compound, space group, theory, result
Zn₃Sr₂O₅, Immm, r²SCAN, electron mass (along c) 0.31 m_e; electron mass (along b) 0.35 m_e; electron mass (along a) 0.38 m_e
CrAg₂O₅, C2/c, r²SCAN, electron mass (at 12° from a) 2.2 m_e; electron mass (at 12° from the normal to the ab plane) 7.0 m_e; electron mass (along b) 7.8 m_e
Ba5Nb2O10, Cmc21, r²SCAN, electron mass (along c) 0.95 m_e; electron mass (along a) 1.0 m_e; electron mass (along b) 2.2 m_e
Li3CaVN3, R-3, r²SCAN, electron mass (in the ab plane) 6.0 m_e; electron mass (along c) 3.4 m_e
Sc₂MnTeO₈, Cmmm, r2SCAN+U, electron mass (along c) 0.58 m_e; electron mass (along b) 4.9 m_e; electron mass (along a) 7.9 m_e
BeBa₂O₃, Cmce, r²SCAN, electron mass (along c) 0.66 m_e; electron mass (along a) 0.78 m_e; electron mass (along b) 1.0 m_e
Sr₄N₂Cl₅, Immm, r2SCAN+rVV10, electron mass (along c) 4.2 m_e; electron mass (along a) 4.9 m_e; electron mass (along b) 15 m_e
Ir₂BaF₁₂, P1̄, r2SCAN+rVV10, electron mass (at 19° from [1−10]) 40 m_e
BaFePoO6, C2, r2SCAN+U, electron mass (at 17° from the normal to the bc plane) 1.3 m_e; electron mass (along b) 3.0 m_e; electron mass (at 17° from c) 5.3 m_e
ZnTl₂CsF₅, I4/mcm, r²SCAN, electron mass (in the ab plane) 0.62 m_e; electron mass (along c) 0.36 m_e
LaTlGeS₄, P2₁/m, r2SCAN+rVV10, electron mass (along b) 0.50 m_e; electron mass (at 9° from [10−1]) 0.64 m_e; electron mass (at 6° from [101]) 1.2 m_e
alpha-manganese orthosilicate, -, r2SCAN+U, electron mass (along b) 0.43 m_e; electron mass (along c) 0.44 m_e; electron mass (along a) 0.46 m_e
HfCa₂H₈, Imm2, r²SCAN, electron mass (along c) 0.92 m_e; electron mass (along a) 1.1 m_e; electron mass (along b) 1.5 m_e
Rb2LaBiSe4, P2/m, r2SCAN+rVV10, electron mass (along b) 0.18 m_e; electron mass (at 11° from the normal to the bc plane) 0.63 m_e; electron mass (at 11° from c) 1.5 m_e
AlIn₂KCl₆, P3̄m1, r2SCAN+rVV10, electron mass (in the ab plane) 0.61 m_e; electron mass (along c) 8.9 m_e
CaFe2O4-type La₂BaO₄, -, r²SCAN, electron mass (along b) 0.67 m_e; electron mass (along c) 0.93 m_e; electron mass (along a) 1.3 m_e
CaP₆N₁₂H₄, Cmce, r²SCAN, electron mass (along b) 0.50 m_e; electron mass (along c) 0.80 m_e; electron mass (along a) 1.2 m_e
AgYBaSe₂S, Cmcm, r2SCAN+rVV10, electron mass (along a) 0.39 m_e; electron mass (along b) 0.79 m_e; electron mass (along c) 0.99 m_e
C13H17BrO3, P21, r2SCAN+rVV10, electron mass (along b) 7.4 m_e; electron mass (at 2° from a) 12 m_e
Cs3InS3, C2/m, r2SCAN+rVV10, electron mass (at 14° from [101]) 0.32 m_e; electron mass (along b) 0.34 m_e; electron mass (at 7° from [10−1]) 0.48 m_e
ZrCu₂Se₃, P2₁/m, r2SCAN+rVV10, electron mass (along b) 0.31 m_e; electron mass (at 11° from c) 0.92 m_e; electron mass (at 11° from the normal to the bc plane) 7.2 m_e
LiCoBO3, P-1, r2SCAN+U, electron mass (along b) 6.1 m_e
ULiCsCl₆, P312, r2SCAN+U, electron mass (in the ab plane) 27 m_e
C₁₀H₈N₂O₂, C2/c, r2SCAN+rVV10, electron mass (at 5° from a) 5.1 m_e; electron mass (at 5° from the normal to the ab plane) 7.0 m_e; electron mass (along b) 11 m_e